| formula | symmetry | theory | N(EF) [per eV per atom] |
|---|---|---|---|
| barium lanthanum aluminum phosphide Ba2LaAl2P4 | C2/m | r²SCAN+rVV10 | 0.39 |
| Y2Zn15Al2 intermetallic | R-3m | r2SCAN | 0.17 |
| calcium nickel arsenide CaNi4As3 | P4/mmm | r2SCAN | 0.70 |
| LaPt2Al2 intermetallic | P4/nmm | r2SCAN | 0.75 |
| YMgZn4 intermetallic | P6/mmm | r2SCAN | 0.48 |
| TaNbGaC | P-3m1 | r2SCAN | 0.39 |
| lanthanum yttrium germanide La2Y3Ge4 | P2_1/c | r2SCAN | 0.47 |
| calcium cobalt carbide Ca2CoC | I-42d | r2SCAN | 0.12 |
| yttrium rhodium germanide Y3Rh4Ge13 | Pm-3n | r2SCAN | 0.27 |
| RhCu2 | Cm | r2SCAN | 0.53 |
| SrPd2Al10 intermetallic | Cmcm | r2SCAN | 0.36 |
| Sc5NiRu4 intermetallic | P4/mmm | r2SCAN | 0.51 |